Computed values

| crystal | symmetry | method | calculated excess of the least direct gap over the band gap by DD-RSH-CAM [eV] |
|---|---|---|---|
| BaBF5 | P2_1 | DD-RSH-CAM with spin-orbit coupling | 0.00 |
| ilmenite AgSbO3 | R-3 | DD-RSH-CAM with spin-orbit coupling | 0.03 |
| KClO3 phase II | R3m | DD-RSH-CAM | 0.00 |
| MgSiO3 | P6_3/mmc | DD-RSH-CAM | 0.66 |
| LuLiO2 | Pnma | DD-RSH-CAM with spin-orbit coupling | 0.00 |
| rock-salt MgSe | Fm-3m | DD-RSH-CAM with spin-orbit coupling | 0.99 |
| K2BaO4 | I4/mmm | DD-RSH-CAM with spin-orbit coupling | 0.29 |
| Sb2Si3S6 | P-1 | DD-RSH-CAM with spin-orbit coupling | 0.46 |
| YAsO4 | Cmcm | DD-RSH-CAM with spin-orbit coupling | 0.00 |
| P2O5 | C222_1 | DD-RSH-CAM | 0.01 |
| BaCl2 | P4_2/mnm | DD-RSH-CAM with spin-orbit coupling | 0.00 |
| SnGeSeS | P2_1/m | DD-RSH-CAM with spin-orbit coupling | 0.25 |
| NaSbO3 | Ima2 | DD-RSH-CAM with spin-orbit coupling | 0.35 |
| Li4As2O7 | P-1 | DD-RSH-CAM with spin-orbit coupling | 0.05 |
| InVO4 | P21/c | DD-RSH-CAM with spin-orbit coupling | 0.04 |
| CaIrO3-type MgGeO3 | - | DD-RSH-CAM with spin-orbit coupling | 0.03 |
| beta-Ca2SiO4 | P2_1/c | DD-RSH-CAM | 0.00 |
| antifluorite K2O | Fm-3m | DD-RSH-CAM | 0.50 |
| Bi2O3 | R-3c | DD-RSH-CAM with spin-orbit coupling | 0.37 |
| LBO (LiB3O5) | Pna21 | DD-RSH-CAM | 0.00 |
| AlPO4 | P4_2/m | DD-RSH-CAM | 0.02 |